Computed values

| Compound | System | Functional | Remark | Ideal coercive field from the steepest point of the switching energy profile, forward [MV/cm] | Ideal coercive field from the steepest point of the switching energy profile, backward [MV/cm] |
|---|---|---|---|---|---|
| Pca2₁ ZrO2 with 6.25% Y on cation sites, compensated by vacancies on 1.56% of O sites | ε = +3% (biaxial), (001) film, Zr30Y2O63 SQS supercell, uniform P reversal, oxygen moving across the cation planes via a Pbcm structure | DFT (LDA) | the same calculation in r2SCAN+rVV10 missed its lab check; real films switch at far lower fields | 14.1 | 13.3 |
| Pca2₁ Hf0.5Zr0.5O2 with 6.25% B on cation sites, compensated by vacancies on 1.56% of O sites | zero stress, single Hf15Zr15B2O63 SQS, homogeneous polarization switching via the tetragonal phase | DFT (PBEsol) | the same calculation in r2SCAN+rVV10 missed its lab check; the tetragonal structure is distorted; real films switch at far lower fields | 52.2 | 23.5 |
| polar orthorhombic (Pca21) Hf0.5Zr0.5O2 with Ce on 3.12% of the cation sites | zero stress, single Zr16Hf15CeO64 SQS, homogeneous polarization switching via the tetragonal phase | DFT (LDA) | the same calculation in r2SCAN+rVV10 missed its lab check; real films switch at far lower fields | 12.9 | 13.1 |
| polar orthorhombic (Pca21) HfO2 with Ce on 6.25% of the cation sites | (111) film, 0% biaxial strain, Hf30Ce2O64 SQS cell, homogeneous polarization switching with polar and spacer layers interchanged | DFT (r2SCAN) | the same calculation in r2SCAN+rVV10 missed its lab check; another path to the same state is lower; real films switch at far lower fields | 13.1 | 13.1 |
| polar orthorhombic (Pca21) ZrO2 with Gd on 6.25% of the cation sites and compensating vacancies on 1.56% of the O sites | (001) film at -2% biaxial strain, one quasi-random Zr30Gd2O63 cell, uniform polarization reversal through the tetragonal structure | DFT (r2SCAN) | the same calculation in r2SCAN+rVV10 missed its lab check; real films switch at far lower fields | 7.5 | 5.8 |
| wurtzite Zn0.67Mg0.33O with Ge on 2.08% of the cation sites and compensating vacancies on 2.08% of the cation sites | stress-free, one quasi-random Zn30Mg16GeO48 cell, uniform polarization reversal through the layered hexagonal structure | DFT (PBEsol) | the same calculation in r2SCAN+rVV10 missed its lab check; real films switch at far lower fields | 11.5 | 8.2 |
| Ga-doped wurtzite Al0.67Sc0.33N with Ga on 8.33% of cation sites | biaxially strained (+3%) (0001) film, single Al28Sc16Ga4N48 SQS, coherent polarization reversal through the layered hexagonal phase | r2SCAN+rVV10 | this method missed its lab check; real films switch at far lower fields | 10.8 | 10.7 |
| wurtzite AlN | (0001) film at 0% biaxial strain, uniform polarization reversal through the layered hexagonal structure | r2SCAN+rVV10 | this method missed its lab check; real films switch at far lower fields | 40.3 | 40.0 |
| wurtzite Al0.75Sc0.25N with O on 12.5% of the anion sites and compensating vacancies on 4.17% of the cation sites | stress-free, one quasi-random Al34Sc12N42O6 cell, uniform polarization reversal through the layered hexagonal structure | DFT (r2SCAN) | the same calculation in r2SCAN+rVV10 missed its lab check; real films switch at far lower fields | 20.4 | 17.0 |
| Ga-doped wurtzite Al0.75Sc0.25N with Ga on 16.7% of cation sites | fully relaxed, one Al28Sc12Ga8N48 SQS, uniform switching through the layered hexagonal (P6_3/mmc) structure | DFT (LDA) | the same calculation in r2SCAN+rVV10 missed its lab check; real films switch at far lower fields | 17.2 | 16.8 |
| Pca2₁ ZrO2 with 6.25% Sc on cation sites, compensated by vacancies on 1.56% of O sites | (111) film, -1% biaxial strain, Zr30Sc2O63 SQS cell, homogeneous polarization switching with polar and spacer layers interchanged | DFT (PBEsol) | the same calculation in r2SCAN+rVV10 missed its lab check; real films switch at far lower fields | 8.4 | 6.9 |
| polar orthorhombic (Pca21) ZrO2 with Gd on 6.25% of the cation sites and Ta on 6.25% of the cation sites | stress-free, one quasi-random Zr28Gd2Ta2O64 cell, uniform polarization reversal with the polar and spacer layers swapping roles | DFT (r2SCAN) | the same calculation in r2SCAN+rVV10 missed its lab check; real films switch at far lower fields | 8.3 | 9.4 |
| wurtzite Al0.67Sc0.33N with Mg on 2.08% of the cation sites and Ti on 2.08% of the cation sites | stress-free, one quasi-random Al30Sc16TiMgN48 cell, uniform polarization reversal through the layered hexagonal structure | DFT (r2SCAN) | the same calculation in r2SCAN+rVV10 missed its lab check; real films switch at far lower fields | 12.1 | 11.3 |
| polar orthorhombic (Pca21) Hf0.25Zr0.75O2 with Ce on 6.25% of the cation sites | stress-free, one quasi-random Zr23Hf7Ce2O64 cell, uniform polarization reversal with oxygen crossing the cation planes, through Pbcm | DFT (LDA) | the same calculation in r2SCAN+rVV10 missed its lab check; real films switch at far lower fields | 14.8 | 14.7 |
| polar orthorhombic (Pca21) ZrO2 with Ce on 6.25% of the cation sites | (001) layer under equibiaxial strain of -2%, one Zr30Ce2O64 special quasi-random cell, domain-wall-free polarization reversal through the tetragonal phase | DFT (LDA) | the same calculation in r2SCAN+rVV10 missed its lab check; real films switch at far lower fields | 10.0 | 9.9 |
| Pca2₁ HfO2 with 3.12% Ba on cation sites, compensated by vacancies on 1.56% of O sites | ε = +1% (biaxial), (001) film, Hf31BaO63 SQS supercell, uniform P reversal, oxygen moving across the cation planes via a Pbcm structure | DFT (PBEsol) | the same calculation in r2SCAN+rVV10 missed its lab check; real films switch at far lower fields | 19.4 | 18.0 |
| wz-AlN:Mg,Ta with 16.7% Mg and 8.33% Ta as percentages of all cation sites | biaxially strained (+2%) (0001) film, single Al36Mg8Ta4N48 SQS, coherent polarization reversal through the layered hexagonal phase | r2SCAN+rVV10 | this method missed its lab check; real films switch at far lower fields | 20.0 | 18.5 |
| polar orthorhombic (Pca21) Hf0.5Zr0.5O2 with Ce on 6.25% of the cation sites | (111) layer under equibiaxial strain of -2%, one Hf15Zr15Ce2O64 special quasi-random cell, domain-wall-free polarization reversal through the tetragonal phase | r2SCAN+rVV10 | this method missed its lab check; real films switch at far lower fields | 9.3 | 10.5 |
| Pca2₁ Hf0.5Zr0.5O2 with 3.12% Ca on cation sites, compensated by vacancies on 1.56% of O sites | ε = -1% (biaxial), (001) film, Zr16Hf15CaO63 SQS supercell, uniform P reversal, oxygen moving across the cation planes via a Pbcm structure | r2SCAN+rVV10 | this method missed its lab check; real films switch at far lower fields | 17.7 | 19.4 |
| polar orthorhombic (Pca21) ZrO2 with Ge on 3.12% of the cation sites | stress-free, one quasi-random Zr31GeO64 cell, uniform polarization reversal through the tetragonal structure | r2SCAN+rVV10 | this method missed its lab check; real films switch at far lower fields | 7.8 | 7.8 |
| polar orthorhombic (Pca21) ZrO2 with Nb on 3.12% of the cation sites and N on 1.56% of the anion sites | stress-free, one quasi-random Zr31NbO63N cell, uniform polarization reversal through the tetragonal structure | DFT (r2SCAN) | the same calculation in r2SCAN+rVV10 missed its lab check; real films switch at far lower fields | 9.5 | 10.0 |
| Gd-doped wurtzite GaN with Gd on 8.33% of cation sites | biaxially strained (+1%) (0001) film, single Ga44Gd4N48 SQS, coherent polarization reversal through the layered hexagonal phase | DFT (r2SCAN) | the same calculation in r2SCAN+rVV10 missed its lab check; real films switch at far lower fields | 38.4 | 38.3 |
| wurtzite Al0.75Sc0.25N with Ga on 16.7% of the cation sites | (0001) film at -2% biaxial strain, one quasi-random Al28Sc12Ga8N48 cell, uniform polarization reversal through the layered hexagonal structure | r2SCAN+rVV10 | this method missed its lab check; real films switch at far lower fields | 37.5 | 37.5 |
| polar orthorhombic (Pca21) HfO2 with Te on 6.25% of the cation sites | unstressed, one Hf30Te2O64 SQS, uniform polarization inversion, SA-type oxygen displacement across the cation planes, Pbcm structure on the path | DFT (PBEsol) | the same calculation in r2SCAN+rVV10 missed its lab check; real films switch at far lower fields | 18.8 | 18.8 |
| Pca2₁ Hf0.5Zr0.5O2 with 3.12% Co on cation sites, compensated by vacancies on 1.56% of O sites | stress-free boundary conditions, one quasirandom Zr16Hf15CoO63 simulation cell, whole-cell polarization switching that swaps polar and spacer layers | DFT (PBEsol) | the same calculation in r2SCAN+rVV10 missed its lab check; real films switch at far lower fields | 11.4 | 10.0 |
| wurtzite AlN doped with B (25% of all cation sites), with the dopants restricted to alternating c-planes | unstressed, Al36B12N48 simulation cell, collective (uniform) polarization switching through a layered hexagonal intermediate structure | DFT (PBEsol) | the same calculation in r2SCAN+rVV10 missed its lab check; real films switch at far lower fields | 66.6 | 62.6 |
| Lu- and Ta-codoped o-HfO2 (Pca2₁), Lu at 12.5% and Ta at 12.5% of the cation sublattice | unstressed, one Hf24Lu4Ta4O64 SQS, uniform polarization inversion, SA-type oxygen displacement across the cation planes, Pbcm structure on the path | r2SCAN+rVV10 | this method missed its lab check; real films switch at far lower fields | 17.8 | 18.3 |
| Y- and Ta-codoped o-ZrO2 (Pca2₁), Y at 6.25% and Ta at 6.25% of the cation sublattice | zero stress, single Zr28Y2Ta2O64 SQS, homogeneous polarization switching via the tetragonal phase | DFT (r2SCAN) | the same calculation in r2SCAN+rVV10 missed its lab check; real films switch at far lower fields | 10.2 | 8.6 |
| La-doped wurtzite Al0.67Sc0.33N with La on 8.33% of cation sites | biaxially strained (-1%) (0001) film, single Al28Sc16La4N48 SQS, coherent polarization reversal through the layered hexagonal phase | DFT (PBEsol) | the same calculation in r2SCAN+rVV10 missed its lab check; real films switch at far lower fields | 33.2 | 29.7 |
| polar orthorhombic (Pca21) ZrO2 with uncompensated vacancies on 6.25% of the O sites | stress-free, Zr32O60 cell, uniform polarization reversal with oxygen crossing the cation planes, through Pbcm | DFT (LDA) | the same calculation in r2SCAN+rVV10 missed its lab check; real films switch at far lower fields | 9.2 | 8.9 |
| Y-doped wurtzite AlN with Y on 8.33% of cation sites | fully relaxed, one Al44Y4N48 SQS, uniform switching through the layered hexagonal (P6_3/mmc) structure | r2SCAN+rVV10 | this method missed its lab check; real films switch at far lower fields | 28.8 | 28.7 |
| wurtzite GaN with B on 8.33% of the cation sites | (0001) film at -3% biaxial strain, one quasi-random Ga44B4N48 cell, uniform polarization reversal through the layered hexagonal structure | DFT (LDA) | the same calculation in r2SCAN+rVV10 missed its lab check; real films switch at far lower fields | 62.0 | 63.1 |